Calculated properties

Compound, Symmetry, System, Functional, Remark, Result
luzonite Ga3AlAs4, P-43m, "Sn on Al's site, an ordered alloy, with the pure elements as reservoirs", rev-vdW-DF2 with HSE06 band edges, not checked against measurements, formation energy for E_F in the middle of the band gap 1.34 eV; thermodynamically stable charge state at E_F = E_VBM + E_g/2 1 e
Zn2SnO4, P4122, "Mg on Zn's site, on the 4a site with 6 O neighbours at a mean 2.13 Å, with the pure elements as reservoirs", rev-vdW-DF2 with HSE06 band edges, not checked against measurements, formation energy for E_F in the middle of the band gap -2.94 eV; thermodynamically stable charge state at E_F = E_VBM + E_g/2 0.00 e
GaAl7N8, Cm, "Ca on Al's site, an ordered alloy, on the 2a site with 4 N neighbours at a mean 1.90 Å, with the pure elements as reservoirs", rev-vdW-DF2 with HSE06 band edges, not converged with the cell's size; not checked against measurements, formation energy for E_F in the middle of the band gap 2.98 eV; thermodynamically stable charge state at E_F = E_VBM + E_g/2 -1 e
Ge4SeS3, No. 2, "Pd_{i} defect, an ordered alloy, with the pure elements as reservoirs", rev-vdW-DF2 with HSE06 band edges, a lower state may be missing; not checked against measurements, formation energy for E_F in the middle of the band gap 0.40 eV; thermodynamically stable charge state at E_F = E_VBM + E_g/2 0.00 e
In3AlAs4, No. 215, "Ar_{i} defect, an ordered alloy, with the pure elements as reservoirs", r2SCAN+rVV10 with HSE06 band edges, a lower state may be missing; not checked against measurements, formation energy for E_F in the middle of the band gap 3.28 eV; thermodynamically stable charge state at E_F = E_VBM + E_g/2 0.00 e
ScAl7N8, Cm, "Gd on Al's site, an ordered alloy, on the 2a site with 4 N neighbours at a mean 1.91 Å, with the pure elements as reservoirs", r2SCAN with HSE06 band edges, not converged with the cell's size; the guest's 4f shell is frozen; not checked against measurements, formation energy for E_F in the middle of the band gap 1.31 eV; thermodynamically stable charge state at E_F = E_VBM + E_g/2 0.00 e
wurtzite InN, P63mc, "interstitial Au, with the pure elements as reservoirs", rev-vdW-DF2 with HSE06 band edges, an unsure finite-size correction; a lower state may be missing; not checked against measurements, formation energy for E_F in the middle of the band gap 3.00 eV; thermodynamically stable charge state at E_F = E_VBM + E_g/2 1 e
HfZrO4, No. 4, "Bi_{Hf} defect, an ordered alloy, with the pure elements as reservoirs", HSE, a hybrid suits this metal reservoir poorly; not checked against measurements, formation energy for E_F in the middle of the band gap 8.16 eV; thermodynamically stable charge state at E_F = E_VBM + E_g/2 -1 e; defect formation energy of the +1 charge state for E_F at the valence band edge 7.05 eV; defect formation energy of the -1 charge state for E_F at the valence band edge 11.03 eV
Ga3AlP4, No. 215, "Y_{Ga} defect, an ordered alloy, with the pure elements as reservoirs", rev-vdW-DF2 with HSE06 band edges, not converged with the cell's size; not checked against measurements, formation energy for E_F in the middle of the band gap -0.02 eV; thermodynamically stable charge state at E_F = E_VBM + E_g/2 0.00 e
cubic La2O3, Ia-3, "Hf on La's site, on the 8a site with 6 O neighbours at a mean 2.45 Å, with the pure elements as reservoirs", HSE, a lower state may be missing; a hybrid suits this metal reservoir poorly; not checked against measurements, formation energy for E_F in the middle of the band gap -0.71 eV; thermodynamically stable charge state at E_F = E_VBM + E_g/2 1 e; defect formation energy of the +1 charge state for E_F at the valence band edge -3.19 eV
Al2SbAs, P-4m2, "interstitial H, an ordered alloy, with the pure elements as reservoirs", HSE, a lower state may be missing; not checked against measurements, formation energy for E_F in the middle of the band gap 1.11 eV; thermodynamically stable charge state at E_F = E_VBM + E_g/2 -1 e; defect formation energy of the +1 charge state for E_F at the valence band edge 0.59 eV; defect formation energy of the -1 charge state for E_F at the valence band edge 1.79 eV
InAlP2, No. 115, "Nb_{In} defect, with the pure elements as reservoirs", r2SCAN with HSE06 band edges, not checked against measurements, formation energy for E_F in the middle of the band gap 1.15 eV; thermodynamically stable charge state at E_F = E_VBM + E_g/2 0.00 e
Al4Sb3As, No. 215, "Cu_{i} defect, an ordered alloy, with the pure elements as reservoirs", r2SCAN+rVV10 with HSE06 band edges, a lower state may be missing; not checked against measurements, formation energy for E_F in the middle of the band gap 1.16 eV; thermodynamically stable charge state at E_F = E_VBM + E_g/2 1 e
Ga7AlAs8, No. 216, "Na_{i} defect, an ordered alloy, with the pure elements as reservoirs", HSE, a lower state may be missing; not checked against measurements, formation energy for E_F in the middle of the band gap 0.75 eV; thermodynamically stable charge state at E_F = E_VBM + E_g/2 1 e; defect formation energy of the +1 charge state for E_F at the valence band edge 0.01 eV
Si2CN4, No. 41, "La_{Si} defect, with the pure elements as reservoirs", HSE, a hybrid suits this metal reservoir poorly; not checked against measurements, formation energy for E_F in the middle of the band gap 0.46 eV; thermodynamically stable charge state at E_F = E_VBM + E_g/2 -1 e; defect formation energy of the +3 charge state for E_F at the valence band edge 1.18 eV; defect formation energy of the +1 charge state for E_F at the valence band edge 1.86 eV; defect formation energy of the 0 charge state for E_F at the valence band edge 2.22 eV; defect formation energy of the -1 charge state for E_F at the valence band edge 3.35 eV
BiSbTe3, No. 10, "Pd_{Bi} defect, an ordered alloy, with the pure elements as reservoirs", rev-vdW-DF2 with HSE06 band edges, an unsure finite-size correction; not checked against measurements, formation energy for E_F in the middle of the band gap 0.67 eV; thermodynamically stable charge state at E_F = E_VBM + E_g/2 -1 e